Calculated properties

[r²SCAN+rVV10] hydroxylated (101) face of α-cristobalite SiO2 with 4.9 OH nm⁻² present as single silanols, band of the O-H stretch of OH bonded to Si (the lower in wavenumber of 2 such; one mode per cell) at the reacting site before the step O-SiH2I* + H2O → O-SiH2(OH)* + HI (earlier: SiH2I2 binds at O-H and loses I as HI), computational cell 1.6 nm² in area: mean bond distance of the stretching bonds = 0.967 Å, Cartesian force constant of the bonded pair projected onto the bond axis = 46.8 eV/Å²
[r²SCAN-D4//ωB97X-D3(BJ)] bimolecular gas-phase abstraction step CH3 + MoBr4 → CH3Br + MoBr3 (remark: the same calculation in ωB97M-V missed its lab check on activation energies; the saddle lies below the separated products): enthalpy of activation at 298 K relative to the separated reactants on the quartet path = 11.4 kJ mol⁻¹
[ωB97X-D3(BJ)] the reactant complex of the gas-phase reaction Mo(cyclo[CH2CHCHCHCHCHCH])(CO)2 + SiH3NHSiH3 → MoH(cyclo[CH2CHCHCHCHCHCH])(N(SiH3)2)(CO)2, singlet; second reactant: a molecular model of an imide bridge; surface modeled: silicon nitride: d(H–N) for the bond broken by the reaction = 1.01 Å, Mayer bond order (MBO) of the H–N bond cleaved during the reaction = 0.91, Mo–H distance (bond formed in the reaction) = 4.53 Å, bond order (Mayer) of the Mo–H bond formed on going from reactants to products = 0.00, Mo–N distance (bond formed in the reaction) = 3.64 Å, bond order (Mayer) of the Mo–N bond formed on going from reactants to products = 0.00
[DFT (LDA)] perovskite cell of 4 SrTiO3 units with co-substitution of 1 Sr by La and 1 Ti by Al, lowest-energy ordering found, film strained -2% biaxially in the (001) plane, symmetry P2, pseudocubic axes chosen so that a ≤ b (remark: the same calculation in PBEsol on the r2SCAN+rVV10 structure missed its lab check; for one orientation of the dopants): aa component of the electronic dielectric tensor = 5.67, electronic dielectric constant ε∞ along b = 5.80, ε∞ along c = 5.66
[LC-ωPBE-D3(BJ)/SMD//B3LYP-D4 with no outer waters] aqueous conversion of [CoF2(OH)(H2O)3] (octahedral, singlet) to [CoF2(OH)(H2O)3] (octahedral, quintet) (remark: not checked against measurements; a closed shell was kept, though an open one is lower): standard Gibbs free energy change at 25 °C = -10.8 kJ mol⁻¹
[r²SCAN+rVV10] otherwise H-covered Si(110), band of the Si-P stretch of PH2 bonded to Si (mixed with the motion of the slab's own bonds; one mode per cell) at the reacting site after the step PH3(g) → PH2* + H* (at two bonded surface atoms (bare Si and bare Si)), 1.3 nm² cell (remark: the product may have lower forms): vibrational frequency in the harmonic approximation = 455 1/cm
[RPBE on rescaled r²SCAN geometries] Rh (elemental rhodium) (Fm-3m, no. 225), self-supporting film (orientation (110), thickness 1.21 nm), 9 atomic planes, ordered array of 9.8 Cl adatoms per nm² on the upper surface (remark: not checked against measurements; the adsorbed atoms are so close that they probably repel and overlap): adsorption energy per Cl atom relative to ½ Cl2 (negative = bound, no ZPE) = -1.04 eV
[DFT (LDA)] Al-doped rutile TiO2 with 2 Al replacing Ti and 1 O vacancy per 16 formula units, lowest arrangement found, (110) film at -2% biaxial strain, space group Fmm2, the ideal rutile cell's axes a ≤ b, single domain at 0 K and fixed strain (remark: the same calculation in r2SCAN+rVV10 missed its lab check; the rutile cell can't hold a distortion that may lower it; for one orientation of the dopants; the cell is polar, so this may be a frozen ferroelectric's response; undoped rutile TiO2 comes out much too soft): lowest eigenvalue of ε(0) = 33.9, middle principal value of the diagonalised static permittivity tensor = 57.6, static dielectric constant εs (largest principal component) = 127
[ωB97M-V/SMD//B3LYP-D4] Ge(SiH3)(OH)2-SiH3 + HF2⁻ + NH4⁺ reaction (aqueous, Ge-Si cleavage, SiGe cluster model), associative reaction path, 1 M etchant as a preformed complex, 3 added explicit waters (remark: this method missed its lab check; ωB97M-V's barriers for Ge and SiGe are far above those from measured etch rates): Gibbs free energy barrier at 25 °C (largest rise from the reactants or any preceding minimum) = 135.1 kJ mol⁻¹, log10 k (Eyring, per bond, k in s⁻¹, 25 °C, 1 M preassociated etchant) = -10.9
[DFT-r2SCAN] amorphous indium gallium oxide (2:1 In:Ga) with one O replaced by N, on O site, pre-defect bond distances to Ga/In/In = 1.85/2.07/2.11 Å (remark: a learned potential made the glass; not checked against measurements, and a related check on crystals missed; the RPA puts such levels lower in energy; one site in one model; may include the glass's own relaxation): Ec − ε(+1/−1) = 0.66 eV
[r²SCAN+rVV10//rev-vdW-DF2] reaction Co(tmeda)Cl2(g) + 8 SiH2Cl2(g) → CoSi2(s) + tmeda(g) + 6 SiHCl3(g) + 5 H2(g), tmeda: tetramethylethylenediamine (remark: this method missed its lab check, putting depositions too far uphill): ΔE_elec of reaction = -2.06 eV, thermodynamic driving force as ΔG of reaction at 200 °C, each gas at 1 bar = -3.47 eV, thermodynamic driving force as ΔG of reaction at 300 °C, each gas at 1 bar = -3.70 eV, thermodynamic driving force as ΔG of reaction at 400 °C, each gas at 1 bar = -3.95 eV
[ωB97X-D3(BJ)] gaseous ZnMe(NHtBu), name: (tert-butylamido)(methyl)zinc: Zn Hirshfeld charge = 0.48 e, Hirshfeld charge of the methyl ligand = -0.22 e, Hirshfeld charge on the tert-butylamido ligand = -0.26 e
[PBEsol on rescaled r²SCAN geometries] RuAl (ruthenium monoaluminide) (Pm-3m, no. 221), point defect S_i, ground-state configuration, S adjacent to 2 Al and 4 Ru, for H2S reacting to give dissolved S and free H2 (remark: not checked against measurements): solution energy without ZPE correction = 2.84 eV, dissolution energy with r2SCAN zero-point correction = 2.78 eV
[DFT-PBEsol] Al at the Σ13 symmetric tilt grain boundary of hcp Ru with boundary plane (31-40) and tilt axis [0001], areal solute density 1/0.83 nm⁻² (remark: only its sign in r2SCAN was checked against measurements): effect of solute on work of separation, per solute atom, Rice-Wang (positive = cohesion-enhancing, negative = embrittling), without solute rearrangement to other surface sites = -0.47 eV
[DFT-r2SCAN] rutile SnO2 (P42/mnm), Al on Sn's site next to a vacancy of O, charge +1: mean Bader charge per atom for 4 O atoms lying 2.1 Å from the defect center = -1.38 e, q_Bader(O) for one atom 3.0 Å from the defect center = -1.41 e, mean Bader charge on the 2 Sn atoms in the lower-valued of 2 groups at 3.2 Å from the defect centre = 2.48 e, mean net Bader charge of 2 tin atoms located 3.2 Å from the center of the defect (algebraically higher of 2 site types there) = 2.55 e, q_Bader(O) for one atom 3.4 Å from the defect center = -1.26 e, mean Bader charge per atom for 2 O atoms lying 3.5 Å from the defect center = -1.27 e
[ωB97M-V//ωB97X-D3(BJ)] gaseous GeMe(OH)2, name: dihydroxo(methyl)germanium: Ge 4p character of the excess-electron orbital in the relaxed anion = 41 %, Ge 4s character of the excess-electron orbital in the relaxed anion = 23 %, C 2p character of the excess-electron orbital in the relaxed anion = 12 %, O 2p character of the excess-electron orbital in the relaxed anion = 12 %, H 1s character of the excess-electron orbital in the relaxed anion = 6 %, √⟨r²⟩ of the excess-electron orbital at the anion's equilibrium structure = 1.9 Å
[ωB97X-D3(BJ)] the gas-phase oxidative addition Pt(CH3)2(CO)2 + SiH4 → PtH(SiH3)(CH3)2(CO)2: entropy of activation at 298 K and 1 bar (singlet pathway, from separated reactants) = -149.2 J/(mol K), zero-point energy correction to the activation enthalpy from separated reactants (singlet pathway) = 4.9 kJ mol⁻¹
[RPBE on rescaled r²SCAN geometries] NiSi (Pnma), cleavage on the (101) plane, MnP-type structure, axes b < a < c, cut between atomic planes 0.71 Å apart, with Si outermost on both sides (remark: not checked against measurements): work of cleavage into two relaxed (1×1) surfaces = 3.00 J/m2, ideal work of separation W_sep to create two unrelaxed surfaces = 3.39 J/m2, critical stress σc for rigid cleavage, estimated at the r²SCAN peak-stress opening = 27.6 GPa
[r²SCAN+rVV10] glassy Al2O3, reaction Al-O + H2O → Al-OH + H-O of one molecule with one Al-O bond, for cleavage of one 1.83 Å bond chosen for its low transition- and final-state energies, with attack on Al bound to 5 O and the leaving O bridging 3 Al at 118° and 148° to the cleaved bond (remark: this method missed its lab check on reaction energies; a learned potential made the glass; other bonds change too; the search is unsure in glasses with a metal; includes a lasting rearrangement of the glass): net reaction energy E_rxn (reference: molecule in vacuum and empty glass matrix, negative values favorable) = -1.00 eV
[RPA+rSE@PBEsol//r²SCAN+rVV10] H2S adsorbed on aminated monoclinic HfO2 (001) with surface densities of 3.8 bridging NH2 and 3.8 bridging OH per nm², coverage 0.95 × 10¹⁴ cm⁻², molecular state (remark: not checked against measurements; the surface is metastable, as it has a lower form): E_ads (negative for stable adsorption) = -0.50 eV
[rev-vdW-DF2] the reaction Al(C2H5)Cl* → Al(C2H5)* + Cl* on Al-terminated Al3Ta(110) (remark: this method missed its lab check; no saddle was found on the path; the top lies below the separated reactants or products): Ea along the proposed path (from the adsorbed reactant) = 0.37 eV
[optB88-vdW//rev-vdW-DF2] an adlayer of atomic Cl on Si-terminated C49-TiSi2(021) (axes a < c < b), 1.36 nm² cell (remark: not checked against measurements): E_f per adsorbate at 0.7 nm⁻² (average, referenced to Cl2(g)) = -2.35 eV, E_f per adsorbate at 3.7 nm⁻² (average, referenced to Cl2(g)) = -2.31 eV, E_f per adsorbate at 5.2 nm⁻² (average, referenced to Cl2(g)) = -2.25 eV, E_f per adsorbate at 7.4 nm⁻² (average, referenced to Cl2(g)) = -2.15 eV
[DFT-HSE06] wurtzite GaN with 8.33% Li and 8.33% Nb on the cation sublattice, cell and ions relaxed to zero stress, single Ga40Li4Nb4N48 SQS cell (remark: not checked against measurements): piezoelectric coupling coefficient kt^2 = 1.3 %
[HSE06 ΔSCF on r²SCAN geometries] beta-trisilicon tetranitride, (Al_Si + H_i) complex, charge 0, atom: N with 2 Si at 1.69 Å and 1 Al at 1.80 Å, 1.8 Å from the defect (remark: such values missed their lab check): N 1s BE shift referenced to the same crystallographic site in the pristine host = -0.82 eV, N 1s core-level binding energy shift relative to the average over N sites in the perfect crystal = -0.72 eV